substitutional N_Si near the interface of Si₄O₅N₂ with an Si(001) substrate, 3.9 angstroms inside the silicon from interface 1 by HSE06 hybrid DFT (remark: one site in one model; this method missed its lab check) -> energy of the +1/0 charge transition level above the valence-band maximum of silicon 0.18 eV, energy of the 0/-1 charge transition level above the valence-band maximum of silicon 0.92 eV
interstitial H near the Si₂N₂O/Si(001) interface, on the a-Si₂N₂O side, 0.1 Å from interface 2, bonds: 1 N at charge +1, 1 Si at charge -1 by r2SCAN meta-GGA (remark: one site in one model; its depth differs with its charge; the same calculation in HSE06 missed its lab check) -> energy of the +1/-1 charge transition level above the valence-band maximum of silicon 0.66 eV